Computed values

novgorodovaite (CaCH₂O₃Cl) (-1.5% biaxial strain in the (001) plane) was studied in GGA-PBEsol, where its calculated band gap equals 3.42 eV.
Within GGA-PBEsol, monoclinic GeSiN₂O (Cm, monoclinic) (+2.4% uniaxial strain along [001], other dimensions held) is found to have a calculated band gap of 3.35 eV.
Within GGA-PBE, a nanosheet of ZrTiSe₃Te is found to have a calculated band gap of 0.00 eV.
hexagonal ScMn₆Sn₆ (P6/mmm, hexagonal) (spins alternating (0001) planes) was studied in GGA-PBE, where its calculated band gap equals 0.00 eV.
Within PW91, tetragonal aluminum niobate (P4̄m2, tetragonal) is found to have a calculated band gap of 2.29 eV.
Within GGA-PBEsol, rhombohedral Sc₂InAlN₄ (R3̄m, rhombohedral) (+2% uniaxial strain along [0001], other dimensions held) is found to have a calculated band gap of 1.31 eV.
Within WC, monoclinic HZO (P2₁/m, monoclinic) (-1.6% biaxial strain in the (001) plane) is found to have a calculated band gap of 4.06 eV.
Within GGA-PBE, rhombohedral Sc₃Al₂N₅ (R3̄m, rhombohedral) (-1% uniaxial strain along [0001]) is found to have a calculated band gap of 0.23 eV.